{"compound": "ordered ZnS0.5Se0.5", "space_group": "#31", "system": "under biaxial strain of -0.8% in the (010) plane", "method": "PBEsol", "lowest zone-center optical phonon frequency (negative if imaginary) [cm-1]": 53.15}
{"compound": "BaAu4Bi2", "space_group": "#166", "system": "under biaxial strain of -1% in the (0001) plane", "method": "PET-MAD-S 1.6 (machine-learned potential)", "strain-induced change in total energy [meV/atom]": 1.747, "mean in-plane stress σ_∥ (positive = tensile) [GPa]": -1.016}